Calculated properties

strontium copper fluoride (Sr2CuF6) (Cmce), neutral point defect V_Sr, 36 atoms/cell; DFT (PBEsol) (remark: doubtful); total spin magnetic moment of the cell: 2 Bohr magnetons
sodium scandium lead oxide (NaScPb2O6) (R3); DFT (r2SCAN); lattice parameter along the a axis: 5.587 angstrom; lattice constant c: 14.74 angstrom
cesium lithium antimonide (Cs2LiSb) (Cmcm); vdW-DF-C09 (remark: doubtful: it includes the strain energy of another functional's geometry); formation enthalpy: -0.64 eV atom⁻¹
Fe-Co-Ni compound Fe2CoNi4 (I4/mmm); DFT (PBEsol); lattice parameter along the a axis: 2.459 angstrom; lattice constant c: 24.51 angstrom